{"compound": "LaFeRhSi₂", "space_group": "No. 119", "method": "r2SCAN meta-GGA", "bulk modulus [GPa]": 110}